Calculated properties

r²SCAN+rVV10 gives In₂TeS₄ (I4/m, no. 87) a shear modulus G of 18 GPa and a modulus of elasticity of 45 GPa.
r²SCAN predicts that Be2GeSiN4 (I-4) has a shear modulus G of 170 GPa and a modulus of elasticity of 407 GPa.
r²SCAN predicts that aluminate sodalite Ca₄Al₆O₁₂S has a shear modulus G of 31 GPa and a modulus of elasticity of 85 GPa.
r²SCAN predicts that La₂B₄O₉ (P1̄, no. 2) has a shear modulus G of 75 GPa and a modulus of elasticity of 192 GPa.
r²SCAN+U+rVV10 predicts that VMoO₅ (P4/n, no. 85) has a shear modulus G of 37 GPa and a modulus of elasticity of 83 GPa.
r²SCAN gives Ga₂GeTe (I4̄2d, no. 122) a shear modulus G of 33 GPa and a modulus of elasticity of 83 GPa.
r²SCAN+rVV10 predicts that Hg₂InBi₅ (Cm, no. 8) has a shear modulus G of 8 GPa and a modulus of elasticity of 22 GPa.
r²SCAN+U gives LiCoAsO4 (Pnma) a shear modulus G of 48 GPa and a modulus of elasticity of 123 GPa.
r²SCAN predicts that BaLa₂MnS₅ (I4/mcm, no. 140) has a shear modulus G of 32 GPa and a modulus of elasticity of 81 GPa.
r²SCAN gives LaThCo₄ (R3m, no. 160) a shear modulus G of 26 GPa and a modulus of elasticity of 72 GPa.
r²SCAN predicts that Co₃Si (P6₃/mmc, no. 194) (NM calculation) has a shear modulus G of 121 GPa and a modulus of elasticity of 316 GPa.
r²SCAN+rVV10 predicts that ScSbTe₃ (Pnma, no. 62) has a shear modulus G of 15 GPa and a modulus of elasticity of 37 GPa.
r²SCAN+rVV10 gives Rb₃Au₃Sb₂ (R3̄m, no. 166) a shear modulus G of 10 GPa and a modulus of elasticity of 25 GPa.
r²SCAN gives Al₄GeO₈ (C2/m, no. 12) a shear modulus G of 109 GPa and a modulus of elasticity of 276 GPa.
r²SCAN+rVV10 gives CuMnGaSe₃ (I4̄2d, no. 122) a shear modulus G of 23 GPa and a modulus of elasticity of 63 GPa.
r²SCAN predicts that Nb₂TeSe₂ (P2₁/m, no. 11) has a shear modulus G of 40 GPa and a modulus of elasticity of 99 GPa.
r²SCAN predicts that Li₂NbH₆ (P6̄2m, no. 189) has a shear modulus G of 37 GPa and a modulus of elasticity of 91 GPa.
r²SCAN predicts that Ca₂MoO₄ (Pbca, no. 61) has a shear modulus G of 56 GPa and a modulus of elasticity of 149 GPa.
r²SCAN predicts that Ta₂SeS₂ (P2₁/m, no. 11) has a shear modulus G of 51 GPa and a modulus of elasticity of 128 GPa.
r²SCAN predicts that Hf₂NbFe₈Al (R3m, no. 160) has a shear modulus G of 91 GPa and a modulus of elasticity of 228 GPa.
r²SCAN predicts that GdNi₃Al₉ (R32, no. 155) has a shear modulus G of 85 GPa and a modulus of elasticity of 204 GPa.
r²SCAN+rVV10 gives K₂TeS₄ (C2/m, no. 12) a shear modulus G of 14 GPa and a modulus of elasticity of 36 GPa.
r²SCAN predicts that LuNi₄As₂ (P4₂/mnm, no. 136) has a shear modulus G of 68 GPa and a modulus of elasticity of 179 GPa.
r²SCAN+U gives Mg₃Ni₃MnO₈ (C2/m, no. 12) a shear modulus G of 105 GPa and a modulus of elasticity of 261 GPa.